Computed values

Formula  System  Theory  Remark  Al 2p3/2 BE shift from the substrate signal [eV]
pristine am-Al₂O₃ surface  surface Al atom (bonded to 2 O, and to F and C of the adsorbate; 0.1 Å above the adsorbate-free surface's top heavy atom) beside reacted CF2 (split into CF (on Al and O) and F (on Al)), coverage 0.90 per nm²  PBEsol ΔSCF on r2SCAN+rVV10 geometries  its lab check passed, but had no case like this; one small patch, and a learned potential made the glass; other products may be lower  -0.48